{"formula": "ordered Zr0.5Ti0.5O2", "sg": "Pmn21", "case": "under biaxial strain of +1.6% in the (010) plane, other dimensions fixed", "xc": "rigid-ion Morse (force field)", "strain energy E_s [meV/atom]": 8.150, "⟨σ_∥⟩ (tension positive) [GPa]": 4.056}
{"formula": "SiO2", "sg": "Cc", "case": "-2.4% uniaxial deformation along [010]", "xc": "PET-OMat-S (machine-learned potential)", "strain energy E_s [meV/atom]": 1.579, "uniaxial stress σ (positive in tension) [GPa]": -1.306}
{"formula": "GaAs", "case": "+1% uniaxial deformation along [111]", "xc": "MACE-MPA-0 (machine-learned potential)", "strain energy E_s [meV/atom]": 0.811, "uniaxial stress σ (positive in tension) [GPa]": 1.096}
{"formula": "ordered Si0.5Ge0.25Sn0.25", "sg": "Cm", "case": "+1% (001) biaxial strain", "xc": "SevenNet-0 (machine-learned potential)", "strain energy E_s [meV/atom]": 1.451, "⟨σ_∥⟩ (tension positive) [GPa]": 0.927}
{"formula": "GeSb2SeTe3", "case": "sheet, +1% uniaxial strain along a shortest lattice vector, other dimensions held", "xc": "LDA", "strain energy E_s [meV/atom]": 0.640, "2D uniaxial stress σ (positive in tension) [N/m]": 0.996}
{"formula": "ZrCl4", "sg": "P2/c", "case": "+1.5% (010) biaxial strain", "xc": "PET-OMat-S+D3(BJ) (machine-learned potential)", "strain energy E_s [meV/atom]": 0.981, "⟨σ_∥⟩ (tension positive) [GPa]": 0.362}
{"formula": "Ni2FeMn", "sg": "Pmmm", "case": "+1% (001) biaxial strain", "xc": "PET-OMat-S (machine-learned potential)", "remark": "doubtful: it relaxed to a cell whose proportions differ from the given one's by over 8%", "strain energy E_s [meV/atom]": 1.941, "⟨σ_∥⟩ (tension positive) [GPa]": 2.682}
{"formula": "MoWTiTa", "sg": "Pmmn", "case": "-1.5% uniaxial deformation along [100]", "xc": "EAM (force field)", "strain energy E_s [meV/atom]": 2.414, "uniaxial stress σ (positive in tension) [GPa]": -3.079}
{"formula": "wurtzite CdSe", "case": "-1.6% (0001) biaxial strain", "xc": "bond-order (force field)", "strain energy E_s [meV/atom]": 4.608, "⟨σ_∥⟩ (tension positive) [GPa]": -1.741}
{"formula": "B11 AgTi", "sg": "P4/nmm", "case": "under biaxial strain of +1.6% in the (110) plane, other dimensions fixed", "xc": "EAM (force field)", "strain energy E_s [meV/atom]": 5.297, "⟨σ_∥⟩ (tension positive) [GPa]": 2.822}
{"formula": "Ga4Ta3Zr3", "sg": "Amm2", "case": "under biaxial strain of +1.6% in the (001) plane, other dimensions fixed", "xc": "PET-OMat-S (machine-learned potential)", "strain energy E_s [meV/atom]": 8.970, "⟨σ_∥⟩ (tension positive) [GPa]": 4.723}
{"formula": "CdCa2GeO5", "sg": "Pmm2", "case": "[100]–[001] shear strain: +4.5%", "xc": "LDA", "strain energy E_s [meV/atom]": 0.728, "shear stress component [GPa]": 0.284}
{"formula": "cubic perovskite TiSrO3", "case": "+1.6% strain along [110], no Poisson relaxation", "xc": "r²SCAN+rVV10", "strain energy E_s [meV/atom]": 3.037, "uniaxial stress σ (positive in tension) [GPa]": 5.465}
{"formula": "ordered NaMg0.5Cd0.5", "sg": "P63/mmc", "case": "+1.5% uniaxial deformation along [1-100]", "xc": "MACE-MPA-0 (machine-learned potential)", "strain energy E_s [meV/atom]": 0.498, "uniaxial stress σ (positive in tension) [GPa]": 0.361}
{"formula": "Ti2CaBaO6", "sg": "Imm2", "case": "-2% uniaxial deformation along [100]", "xc": "SevenNet-0 (machine-learned potential)", "strain energy E_s [meV/atom]": 3.081, "uniaxial stress σ (positive in tension) [GPa]": -3.927}
{"formula": "CaNa2NI", "sg": "P4/mmm", "case": "+1.5% uniaxial deformation along [100]", "xc": "GGA-PBE", "strain energy E_s [meV/atom]": 0.689, "uniaxial stress σ (positive in tension) [GPa]": 0.615}